Crystal	Symmetry	Case	Method	Remark	Result
the reaction Pt(CH3)2(cod)(g) + 2 SiH2Cl2(g) → PtSi(s) + CH2CHCCH(g) + SiCl2(g) + 2 C2H2(g) + 3 H2(g) + 2 CH3(g) + 2 HCl(g)	-	cod: 1,5-cyclooctadiene	r²SCAN+rVV10//rev-vdW-DF2	this method missed its lab check, putting depositions too far uphill	electronic reaction energy 12.97 eV; reaction free energy with each gas at 1 bar (200 °C) 5.99 eV; reaction free energy with each gas at 1 bar (300 °C) 4.75 eV; reaction free energy with each gas at 1 bar (400 °C) 3.51 eV
oxidative addition NiCl2(g) + H2O(g) → NiH(OH)Cl2(g)	-	-	r²SCAN-D4//ωB97X-D3(BJ)	the same calculation in ωB97M-V missed its lab check on transition metals' reaction enthalpies; spin-contaminated; a species has a lower, rearranged form	reaction enthalpy at 298 K 207.7 kJ/mol
BF* → B* + F* on Mo(321)	-	-	harmonic transition-state theory on r²SCAN+rVV10//rev-vdW-DF2	the same calculation in rev-vdW-DF2 missed its lab check on barriers	log10 of the forward rate constant in s⁻¹ (200 °C) 6.5; log10 of the forward rate constant in s⁻¹ (300 °C) 7.6; log10 of the forward rate constant in s⁻¹ (400 °C) 8.3; log10 of the backward rate constant in s⁻¹ (300 °C, per site at unit coverages) 2.2
t-HfO2:Sc (P42/nmc) with 6.25% Sc on the cation sublattice and 1.56% charge-compensating V_O on the O sublattice	-	zero external stress, random alloy modelled by one Hf30Sc2O63 SQS	LDA	not checked against measurements	shortest edge of the pseudocubic cell 5.002 Å; middle edge of the pseudocubic cell 5.002 Å; longest edge of the pseudocubic cell 5.080 Å
TiSi2	Fddd, orthorhombic	freestanding 0.85 nm thick membrane with (001) surface orientation, made, a < b < c setting, 4 atomic planes, 300 K, I ∥ [1-10], atomic-sphere projection	r²SCAN	-	share of the ballistic conductance (layer 1 from the top, Ti/Si) 32.1 %; share of the ballistic conductance (layer 2 from the top, Ti/Si) 17.9 %
amorphous InGaZnO4	-	O atom (neighbours Ga at 1.98 Å (which has 5 O), Zn at 2.01 Å (4 O), In at 2.11 Å (5 O), In at 2.53 Å (6 O); 2.36 Å from the defect) at interstitial H (charge 0; as H on metal; nearest metals Zn at 1.7 Å, Ga at 2.4 Å, In at 2.7 Å, Zn at 2.8 Å and Ga at 2.9 Å)	LAK on r²SCAN geometries	a learned potential made the glass; the structure isn't a minimum in HSE06; this form is never the stable one in HSE06	net s spin on the atom (in its PAW sphere) 0.008 electrons; net p spin on the atom (in its PAW sphere) 0.152 electrons
antipolar Pbca HfO2 co-doped with 3.12% La and 3.12% Sc on the cation sublattice and charge-compensated by 1.56% vacancies on the O sublattice	-	zero external stress, random alloy modelled by one Hf30LaScO63 SQS	r²SCAN+rVV10	-	effective coordination number of La 6.3; mean bond length of La 2.398 Å; effective coordination number of Hf 6.7; mean bond length of Hf 2.130 Å; effective coordination number of Sc 6.7; mean bond length of Sc 2.165 Å
hydroxylated monoclinic ZrO2(-111), with 4.5 bridging OH per nm²	-	surface Zr atom (bonded to 7 O and H, and to Si of the adsorbate; 1.2 Å below the adsorbate-free surface's top heavy atom) beside reacted SiH2I2 (split into SiH2 (on O and Zr), I (on Zr) and I (with no bond to the surface)), coverage 0.75 per nm²	r²SCAN on r²SCAN+rVV10 geometries	other products may be lower; less sure, as electrons probably drifted into a level that the hole pulls down	Bader charge of Zr (with the core hole, counting its charge) 2.65 e
WSi2	I4/mmm, tetragonal	freestanding 1.95 nm thick membrane with (001) surface orientation, made, 15 atomic layers thick, Si surface and W subsurface layers on each side, 1.29 Å apart before relaxation	r²SCAN	-	relaxed interlayer spacing (layers 1 and 2 from the top) 1.250 Å; relaxed interlayer spacing (layers 2 and 3 from the top) 1.265 Å; relaxed interlayer spacing (layers 3 and 4 from the top) 1.293 Å
gaseous NiCl2	-	name: nickel dichloride	ωB97M-V without VV10//ωB97X-D3(BJ)	-	dipole moment 0.00 D
SiO2 on Si0.75Ge0.25(110) strained to Si	-	O atom (bonded to 2 Si at 1.64 Å with an angle of 149°; 2.5 Å from the defect's centre; 2.9 Å into the amorphous SiO2 from the interface) at an O vacancy (charge 0; 0.9 Å into the amorphous SiO2 from the interface) in a stack	HSE06 ΔSCF	atoms' shifts narrowly missed their lab check; one small model of the interface	core-level O 1s binding-energy shift (relative to the mean line inside the amorphous SiO2 without the defect) -0.42 eV
HCHO(a) → HCO(a) + H(a) on the Ru(10-15) facet	-	-	optB88-vdW//rev-vdW-DF2	not checked against measurements	reaction energy (each species adsorbed separately) -0.37 eV
bare TiN(100)	-	reaction [C5H7O2]* + Ru(PhEt)(Et-chd) → [C5H7O2]Ru(PhEt)* + Et-chd (Ru(PhEt)(Et-chd) = (1-ethyl-1,4-cyclohexadiene)(ethylbenzene)ruthenium) at a full inhibitor layer of acetylacetone (enol) (bound by Hacac → C5H7O2* + ½ H2; 3.4 per nm²), 1.78 nm² cell, gas at 10 Pa	transition-state theory on optB88-vdW//r²SCAN+rVV10	not checked against measurements; from a constrained structure, not a true saddle; the final products' energy is unknown; with estimated vibrations	log10 of the net rate per site in s⁻¹, ignoring competing reactions (150 °C) -53.5; log10 of the net rate per site in s⁻¹, ignoring competing reactions (250 °C) -43.5; log10 of the net rate per site in s⁻¹, ignoring competing reactions (350 °C) -36.7
gaseous MoOCl(NEt2)	-	name: chloro(diethylamido)oxomolybdenum	ωB97M-V//ωB97X-D3(BJ)	not checked against measurements; a ground state's spin is unsure	adiabatic ionization energy 7.36 eV; vertical electron affinity 1.09 eV; adiabatic electron affinity 1.41 eV
gas-phase reaction CH2NH → HCN + H2	-	-	RPBE//PBE0-D3(BJ)	not checked against measurements	reaction enthalpy at 298 K 43.8 kJ/mol
reaction of HF with Ge(GeH3)2(OH)–SiH3 (model compound for SiGe) that cleaves the Ge–Si linkage in aqueous solution	-	with 3 extra water molecules treated explicitly, 1 mol L⁻¹ etchant, direct pathway involving no adduct	ωB97M-V/SMD//B3LYP-D4	this method missed its lab check	Gibbs energy of the reactant complex relative to the separated reactants (25 °C) 18.5 kJ/mol; Gibbs energy of the transition state relative to the separated reactants (Ge-F forms, Ge-Si breaks and 2 H transfers, 25 °C) 151.1 kJ/mol; Gibbs energy of the product complex relative to the separated reactants (25 °C) -13.6 kJ/mol